{"formula": "fivefold site of ScF3(100)", "case": "ligand transfer F* + GaCl3 → Cl* + GaFCl2, which hands Cl to a top Sc atom (originally bonded to 5 F), surface unit cell of 1.62 nm²", "xc": "r²SCAN+rVV10", "length of the new Cl-Sc bond in the product [Å]": 2.66}